First-principles data

formula; space group; case; method; density of states within about 0.2 eV of the Fermi level [states/eV per atom]
AgCuLa; C2/m, No. 12; (110) face, 7.7 Å film; r²SCAN; 0.727
HfTaSi2C4; P3m1; (11-20) surface, 4.9 Å film; r2SCAN+SOC; 0.151